HSE06 gives the silver gold fluoride AgAuF₆ [P312] a calculated energy band gap of 1.48 eV.
HSE06 gives Ba3InP3 [Cmce] a calculated energy band gap of 1.28 eV.